First-principles data

r²SCAN run on Y2AsSe (P4/mmm, tetragonal) finished: mean Bader charge (Y) = 1.77 e, mean Bader charge (As) = -1.95 e, mean Bader charge (Se) = -1.59 e
r²SCAN run on YBiV2O8 (I-4m2) finished: elastic constant (C11) = 229 GPa, elastic constant (C12) = 44.9 GPa, elastic constant (C13) = 89.8 GPa, elastic constant (C33) = 304 GPa, elastic constant (C44) = 42.5 GPa, elastic constant (C66) = 13.1 GPa
r²SCAN run on Hf7SiO16 (P-1, triclinic) finished: mean Bader basin volume (Hf) = 9.9 Å³, mean Bader basin volume (Si) = 2.9 Å³, mean Bader basin volume (O) = 12.3 Å³
r²SCAN run on ScPd2In3 (Pmc2_1, orthorhombic) finished: absorption of a small sphere in water (400 to 700 nm) = 14 μm²/μm³, absorption of a small sphere in water (700 to 1350 nm) = 3.5 μm²/μm³
r²SCAN run on Ti4NbNi4P4 (I4/m, tetragonal) finished: interband ε2 (0.5 eV) = 54, interband ε2 (0.75 eV) = 43, interband ε2 (1 eV) = 33, interband ε2 (1.25 eV) = 32, interband ε2 (1.5 eV) = 25, interband ε2 (2 eV) = 18
r2SCAN+rVV10 run on RbPH (P1, triclinic) finished: distance to the next valence band = 0.27 eV
r²SCAN run on V12MoGe3 (Pmmm, orthorhombic) finished: theoretical band gap = 0.0 eV
r2SCAN+rVV10 run on Ba2GeTe5 (Cm, monoclinic) finished: bulk over shear modulus = 3.05, longitudinal sound speed = 2.60 km/s, transverse sound speed = 1.24 km/s, mean sound speed = 1.39 km/s, Debye temperature = 124 K, minimum lattice thermal conductivity = 0.25 W/(m K)
r²SCAN run on ordered K1.5Li0.5MoO4 (P-3m1, trigonal) finished: quadrupole coupling size (Mo) = 2.91 MHz, highest NQR line (Mo) = 0.872 MHz
r²SCAN run on La3TaPd12 (P4/mmm) finished: elastic constant (C11) = 209 GPa, elastic constant (C12) = 98.7 GPa, elastic constant (C13) = 100 GPa, elastic constant (C33) = 200 GPa, elastic constant (C44) = 58.1 GPa, elastic constant (C66) = 64.2 GPa
r²SCAN run on Hf4ZnSnC2 (P-6m2) finished: electrons per atom (filled shells, Sn 5p) = 2.8, band centre from the Fermi level (filled shells, Sn 5p) = -3.35 eV, electrons per atom (filled shells, C 2p) = 3.3, band centre from the Fermi level (filled shells, C 2p) = -3.61 eV
r²SCAN run on ScMoRh6 (P4/mmm, tetragonal) finished: bulk modulus = 245 GPa
r²SCAN run on Co3Pt (C2/m, monoclinic) finished: states at the Fermi level = 0.73 per eV per atom
r2SCAN+rVV10 run on BaSrAu (P3m1, trigonal) finished: permittivity at 633 nm (ε1) = -9.0, permittivity at 633 nm (ε2) = 8.0
HSE06 run on Ba2ReF8 (C2/m, monoclinic) finished: theoretical band gap = 4.0 eV
r²SCAN run on BaCoNiAs2 (I-4m2, tetragonal) finished: nearest neighbours (Co–As) = 2.35 Å, nearest neighbours (Ni–As) = 2.35 Å, nearest neighbours (Ba–As) = 3.40 Å